Computed values

Formula & System & Functional & Remark & Result \\
\hline
methylated silica glass (SiCOH) with three Si atoms per methyl group (simulation cell Si30C10O55H30) & reaction Si-CH3 + H2 → Si-H + CH4 of one molecule with one Si-CH3 bond, for one representative 1.83 Å Si–C bond, attacked Si coordinated by 3 O and 1 C, leaving C by 3 H and 1 Si, at 110°, 111° and 112° to the breaking bond & r²SCAN+rVV10 & the glass is a bond-switching model & zero-point shift in the energy of the molecular precursor state at the bond (free gas and empty glass as reference) 0.06 eV; ZPE of products minus ZPE of reactants (free gas and empty glass as reactants, by-product removed to the gas phase) 0.19 eV \\
amorphous TiO2 & reaction Ti-O + H2 → Ti-H + H-O of one molecule with one Ti-O bond, at one 1.87 Å bond picked for a low transition state, with the attacked Ti bonded to 5 O, and the leaving O to 3 Ti at angles of 101° and 124° to the bond & r²SCAN+rVV10 & a learned potential made the glass; other bonds change too & zero-point shift in the energy of the molecular precursor state at the bond (free gas and empty glass as reference) 0.22 eV \\
amorphous ZrO2 network & reaction Zr-O + H2 → Zr-H + H-O of one molecule with one Zr-O bond, one typical bond, r = 2.13 Å, θ(Zr–O–Zr) = 110°/143° to it, nearest neighbors of attacked Zr: 6 O, of leaving O: 3 Zr & r²SCAN+rVV10 & a learned potential made the glass; other bonds change too & zero-point shift in the energy of the molecular precursor state at the bond (free gas and empty glass as reference) 0.22 eV \\
BPSG dielectric containing three boron and two phosphorus atoms per 14 silicon atoms (represented by Si28B6P4O75) & reaction Si-O + H2 → Si-H + H-O of one molecule with one Si-O bond, one representative site, d(Si–O) = 1.62 Å, ∠Si–O–Si = 143°, attacked Si bound to 4 O, leaving O to 2 Si & r²SCAN+rVV10 & the glass is a bond-switching model & zero-point shift in the energy of the molecular precursor state at the bond (free gas and empty glass as reference) 0.10 eV; zero-point energy correction to the reaction energy (relative to the free gas and the empty glass) 0.25 eV \\
amorphous silicon nitride with excess silicon and 13 at.% incorporated H (SiN:H, simulated as Si52N56H16) & reaction Si-N + NH3 → Si-NH2 + H-N of one molecule with one Si-N bond, one typical bond, r = 1.75 Å, θ(Si–N–Si) = 118°/127° to it, nearest neighbors of attacked Si: 4 N, of leaving N: 3 Si & r²SCAN+rVV10 & the glass is a bond-switching model & zero-point shift in the energy of the molecular precursor state at the bond (free gas and empty glass as reference) 0.07 eV \\
amorphous Hf2Si2O5N2 network & reaction Si-N + H2O → Si-OH + H-N of one molecule with one Si-N bond, at one 1.69 Å bond picked as typical, with the attacked Si bonded to 3 O and 1 N, and the leaving N to 2 Si and 1 Hf at angles of 121° and 139° to the bond & r²SCAN+rVV10 & a learned potential made the glass; other bonds change too & zero-point shift in the energy of the molecular precursor state at the bond (free gas and empty glass as reference) 0.13 eV \\
hydrogenated amorphous silicon-carbon alloy (a-SiC:H) with 42 at.% H (model composition Si40C44H60) & reaction Si-C + H2O → Si-OH + H-C of one molecule with one Si-C bond, at one typical 1.88 Å bond of the attacked SiC4 unit, leaving-group C attached to 2 H and 2 Si, its other bonds at 107°, 108° and 111° to this one & r²SCAN+rVV10 & the glass is a bond-switching model & zero-point shift in the energy of the molecular precursor state at the bond (free gas and empty glass as reference) 0.05 eV; transition-state ΔZPE with respect to the free molecule and the bare glass -0.04 eV; zero-point energy correction to the reaction energy (relative to the free gas and the empty glass) 0.15 eV \\
low-k organosilicate glass (SiCOH) with a 2:3 CH3:Si ratio (Si27C18O45H54 supercell) & reaction Si-CH3 + HCl → Si-Cl + CH4 of one molecule with one Si-CH3 bond, for one representative 1.85 Å Si–C bond, attacked Si coordinated by 3 O and 1 C, leaving C by 3 H and 1 Si, at 108°, 112° and 113° to the breaking bond & r²SCAN+rVV10 & the glass is a bond-switching model & zero-point shift in the energy of the molecular precursor state at the bond (free gas and empty glass as reference) 0.06 eV; transition-state ΔZPE with respect to the free molecule and the bare glass 0.09 eV; ZPE of products minus ZPE of reactants (free gas and empty glass as reactants, by-product removed to the gas phase) 0.08 eV \\
a-SiOCN (11 at.% H, Si40O40N18C10H14 supercell) & reaction Si-N + H2 → Si-H + H-N of one molecule with one Si-N bond, at one 1.74 Å bond picked for a low transition state, with the attacked Si bonded to 1 O, 1 N and 2 C, and the leaving N to 1 H and 2 Si at angles of 113° and 121° to the bond & r²SCAN+rVV10 & the glass is a bond-switching model & zero-point shift in the energy of the molecular precursor state at the bond (free gas and empty glass as reference) 0.04 eV; zero-point energy correction to the reaction energy (relative to the free gas and the empty glass) 0.27 eV \\
amorphous MgAl2O4 & reaction Mg-O + H2O → Mg-OH + H-O of one molecule with one Mg-O bond, at one 2.05 Å bond picked as typical, with the attacked Mg bonded to 5 O, and the leaving O to 3 Al and 1 Mg at angles of 96°, 111° and 114° to the bond & r²SCAN+rVV10 & a learned potential made the glass; other bonds change too & zero-point shift in the energy of the molecular precursor state at the bond (free gas and empty glass as reference) 0.10 eV \\
amorphous SiO2 with one OH group per six Si atoms (Si36O75H6 model) & reaction Si-O + HF → Si-F + H-O of one molecule with one Si-O bond, one representative site, d(Si–O) = 1.62 Å, ∠Si–O–Si = 131°, attacked Si bound to 4 O, leaving O to 2 Si & r²SCAN+rVV10 & the glass is a bond-switching model & zero-point shift in the energy of the molecular precursor state at the bond (free gas and empty glass as reference) 0.09 eV \\
organosilicate glass (SiCOH) with one methyl group to each Si (modelled as Si22C22O33H66) & reaction Si-CH3 + HCl → Si-Cl + CH4 of one molecule with one Si-CH3 bond, at one 1.85 Å bond picked for a low product, with the attacked Si bonded to 2 O and 2 C, and the leaving C to 3 H and 1 Si at angles of 110°, 111° and 112° to the bond & r²SCAN+rVV10 & the glass is a bond-switching model & zero-point shift in the energy of the molecular precursor state at the bond (free gas and empty glass as reference) 0.06 eV; transition-state ΔZPE with respect to the free molecule and the bare glass 0.06 eV; ZPE of products minus ZPE of reactants (free gas and empty glass as reactants, by-product removed to the gas phase) 0.08 eV \\
amorphous Si3N4 network & reaction Si-N + H2 → Si-H + H-N of one molecule with one Si-N bond, one typical bond, r = 1.75 Å, θ(Si–N–Si) = 113°/123° to it, nearest neighbors of attacked Si: 4 N, of leaving N: 3 Si & r²SCAN+rVV10 & a learned potential made the glass & zero-point shift in the energy of the molecular precursor state at the bond (free gas and empty glass as reference) 0.20 eV \\
amorphous Al2O3 & reaction Al-O + NH3 → Al-NH2 + H-O of one molecule with one Al-O bond, at one 1.82 Å bond picked as typical, with the attacked Al bonded to 5 O, and the leaving O to 3 Al at angles of 118° and 132° to the bond & r²SCAN+rVV10 & a learned potential made the glass; other bonds change too & zero-point shift in the energy of the molecular precursor state at the bond (free gas and empty glass as reference) 0.20 eV \\
amorphous Zn2SiO4 & reaction Si-O + HF → Si-F + H-O of one molecule with one Si-O bond, at one 1.64 Å bond picked for a low transition state, with the attacked Si bonded to 4 O, and the leaving O to 1 Si and 2 Zn at angles of 108° and 125° to the bond & r²SCAN+rVV10 & a learned potential made the glass; other bonds change too; the molecule is no longer intact at the start; includes a lasting rearrangement of the glass & zero-point shift in the energy of the molecular precursor state at the bond (free gas and empty glass as reference) 0.05 eV \\
low-density amorphous form of SiO2 & reaction Si-O + HF → Si-F + H-O of one molecule with one Si-O bond, scissile bond of 1.63 Å chosen to give a low-energy product, attacked Si center 4-fold coordinated by O, departing O 2-fold by Si with a bond angle of 160° & r²SCAN+rVV10 & the glass is a bond-switching model & zero-point shift in the energy of the molecular precursor state at the bond (free gas and empty glass as reference) 0.07 eV; transition-state ΔZPE with respect to the free molecule and the bare glass -0.01 eV; zero-point energy correction to the reaction energy (relative to the free gas and the empty glass) 0.12 eV \\
amorphous Na2Si2O5 & reaction Na-O + H2O → Na-OH + H-O of one molecule with one Na-O bond, at one 2.48 Å bond picked for a low transition state, with the attacked Na bonded to 4 O, and the leaving O to 1 Si and 3 Na at angles of 96°, 120° and 121° to the bond & r²SCAN+rVV10 & a learned potential made the glass; other bonds change too; includes a lasting rearrangement of the glass & zero-point shift in the energy of the molecular precursor state at the bond (free gas and empty glass as reference) 0.10 eV; zero-point energy correction to the reaction energy (relative to the free gas and the empty glass) 0.09 eV \\
a-SiBCN (8 at.% H, Si28B24N54C8H10 supercell) & reaction Si-N + H2 → Si-H + H-N of one molecule with one Si-N bond, one typical site: 1.74 Å bond, attacked Si with 4 N neighbors, leaving N with 1 B and 2 Si neighbors, angles to the bond 116° and 121° & r²SCAN+rVV10 & the glass is a bond-switching model; other bonds change too; this glass's gap and easiest reactions may be those of defects & zero-point shift in the energy of the molecular precursor state at the bond (free gas and empty glass as reference) 0.14 eV \\
amorphous SiCN:H with a hydrogen content of 39 at.% (simulation cell Si36N22C28H54) & reaction Si-N + HF → Si-F + H-N of one molecule with one Si-N bond, at one 1.72 Å bond taken as typical, where the attacked silicon bonds to 3 N and 1 C and the departing nitrogen to 1 H and 2 Si, making angles of 118° and 128° with the bond & r²SCAN+rVV10 & the glass is a bond-switching model & zero-point shift in the energy of the molecular precursor state at the bond (free gas and empty glass as reference) 0.05 eV; zero-point energy correction to the reaction energy (relative to the free gas and the empty glass) 0.13 eV \\
amorphous Si2N2O network & reaction Si-O + HBr → Si-Br + H-O of one molecule with one Si-O bond, one bond chosen as representative, 1.63 Å long, coordination 2 O + 2 N at the attacked Si and 2 Si at the leaving O, angle at that O 135° & r²SCAN+rVV10 & a learned potential made the glass & zero-point shift in the energy of the molecular precursor state at the bond (free gas and empty glass as reference) 0.09 eV; zero-point energy correction to the reaction energy (relative to the free gas and the empty glass) 0.15 eV \\
amorphous silicon oxyfluoride (SiOF) whose F atomic fraction is 7% (represented by Si36F8O68) & reaction Si-F + HBr → Si-Br + HF of one molecule with one Si-F bond, attack at a single representative 1.58 Å bond, on a four-coordinate Si with F at 1.58 Å and O at 1.60, 1.62 and 1.62 Å, departing F bound to 1 Si & r²SCAN+rVV10 & the glass is a bond-switching model & zero-point shift in the energy of the molecular precursor state at the bond (free gas and empty glass as reference) 0.03 eV; transition-state ΔZPE with respect to the free molecule and the bare glass 0.00 eV; ZPE of products minus ZPE of reactants (free gas and empty glass as reactants, by-product removed to the gas phase) 0.04 eV \\
amorphous TiSi2O6 network & reaction Ti-O + H2O → Ti-OH + H-O of one molecule with one Ti-O bond, attack at Ti 6-fold coordinated by O, leaving O 3-fold coordinated by Ti at 92° and 98° to the reacting bond, one 2.18 Å bond chosen for low TS and product energies & r²SCAN+rVV10 & a learned potential made the glass; other bonds change too & zero-point shift in the energy of the molecular precursor state at the bond (free gas and empty glass as reference) 0.14 eV; transition-state ΔZPE with respect to the free molecule and the bare glass 0.01 eV; zero-point energy correction to the reaction energy (relative to the free gas and the empty glass) 0.12 eV \\
organosilicate glass (SiCOH) with CH2 as a quarter of its bridges (modelled as Si32C16O48H32) & reaction Si-O + HBr → Si-Br + H-O of one molecule with one Si-O bond, at one 1.64 Å bond picked for a low transition state, with the attacked Si bonded to 3 O and 1 C, and the leaving O to 2 Si at an angle of 135° to the bond & r²SCAN+rVV10 & the glass is a bond-switching model & zero-point shift in the energy of the molecular precursor state at the bond (free gas and empty glass as reference) 0.05 eV; zero-point energy correction to the reaction energy (relative to the free gas and the empty glass) 0.13 eV \\
amorphous Al2SiO5 network & reaction Si-O + HF → Si-F + H-O of one molecule with one Si-O bond, one representative site, d(Si–O) = 1.63 Å, ∠Si–O–Si = 170°, attacked Si bound to 4 O, leaving O to 2 Si & r²SCAN+rVV10 & a learned potential made the glass; other bonds change too & zero-point shift in the energy of the molecular precursor state at the bond (free gas and empty glass as reference) 0.06 eV; zero-point energy correction to the reaction energy (relative to the free gas and the empty glass) 0.14 eV \\
hydrogenated amorphous carbon (a-C:H, 36 at.% H, C96H54 cell) & reaction C=C + HF → C(F)-CH of one molecule with one C=C bond, at one 1.35 Å bond picked as typical, with the attacked C bonded to 3 C, and the double bond's other C to 1 H and 2 C at angles of 120° and 124° to the bond & r²SCAN+rVV10 & the glass is a bond-switching model & zero-point shift in the energy of the molecular precursor state at the bond (free gas and empty glass as reference) 0.05 eV; transition-state ΔZPE with respect to the free molecule and the bare glass 0.00 eV; zero-point energy correction to the reaction energy (relative to the free gas and the empty glass) 0.15 eV \\
a-Si:H with 10 at.% H (H12Si108 model) & reaction Si-H + HF → Si-F + H2 of one molecule with one Si-H bond, at one representative 1.5 Å bond, attacked Si with bond lengths Si–H 1.50 Å and Si–Si 2.35, 2.36 and 2.36 Å, leaving H bonded to 1 Si & r²SCAN+rVV10 & a learned potential made the glass; some cells of the glass have a lower form & zero-point shift in the energy of the molecular precursor state at the bond (free gas and empty glass as reference) 0.02 eV; transition-state ΔZPE with respect to the free molecule and the bare glass -0.04 eV; ZPE of products minus ZPE of reactants (free gas and empty glass as reactants, by-product removed to the gas phase) -0.12 eV \\
amorphous La2Si2O7 network & reaction Si-O + H2O → Si-OH + H-O of one molecule with one Si-O bond, one site chosen for a low-lying TS, bond length 1.59 Å, attacked Si neighbors: 4 O, leaving O neighbors: 1 Si + 2 La, angles to the bond: 105°, 141° & r²SCAN+rVV10 & a learned potential made the glass; other bonds change too & zero-point shift in the energy of the molecular precursor state at the bond (free gas and empty glass as reference) 0.06 eV \\
amorphous ZrSiO4 & reaction Zr-O + H2O → Zr-OH + H-O of one molecule with one Zr-O bond, at one 2.12 Å bond picked as typical, with the attacked Zr bonded to 7 O, and the leaving O to 3 Zr at angles of 109° and 132° to the bond & r²SCAN+rVV10 & a learned potential made the glass; other bonds change too; includes a lasting rearrangement of the glass & zero-point shift in the energy of the molecular precursor state at the bond (free gas and empty glass as reference) 0.12 eV \\
amorphous InGaZnO4 network & reaction Ga-O + H2 → Ga-H + H-O of one molecule with one Ga-O bond, one representative bond, r = 2.01 Å, attacked atom Ga (neighbors O ×5), leaving atom O (neighbors Ga ×2, Zn ×2, angles to the bond 89°/106°/126°) & r²SCAN+rVV10 & a learned potential made the glass; other bonds change too & zero-point shift in the energy of the molecular precursor state at the bond (free gas and empty glass as reference) 0.20 eV \\
amorphous GeS2 network & reaction Ge-S + H2O → Ge-OH + H-S of one molecule with one Ge-S bond, one representative site, d(Ge–S) = 2.26 Å, ∠Ge–S–Ge = 82°, attacked Ge bound to 4 S, leaving S to 2 Ge & r²SCAN+rVV10 & a learned potential made the glass & zero-point shift in the energy of the molecular precursor state at the bond (free gas and empty glass as reference) 0.08 eV; transition-state ΔZPE with respect to the free molecule and the bare glass 0.06 eV; zero-point energy correction to the reaction energy (relative to the free gas and the empty glass) 0.02 eV \\
phosphosilicate glass (PSG) with P:Si = 1:8 (Si32P4O74 model) & reaction P=O + HF → P(F)-OH of one molecule with one P=O bond, at an individual P=O group chosen for a low-lying transition state, bond distance 1.45 Å, target P bearing 4 O, the group's O linked to 1 P & r²SCAN+rVV10 & the glass is a bond-switching model & zero-point shift in the energy of the molecular precursor state at the bond (free gas and empty glass as reference) 0.07 eV; zero-point energy correction to the reaction energy (relative to the free gas and the empty glass) 0.13 eV \\
amorphous HfAl2O5 network & reaction Al-O + NH3 → Al-NH2 + H-O of one molecule with one Al-O bond, one typical bond, r = 1.82 Å, θ(Al–O–Al) = 98°/132° to it, nearest neighbors of attacked Al: 5 O, of leaving O: 3 Al & r²SCAN+rVV10 & a learned potential made the glass; other bonds change too & zero-point shift in the energy of the molecular precursor state at the bond (free gas and empty glass as reference) 0.20 eV \\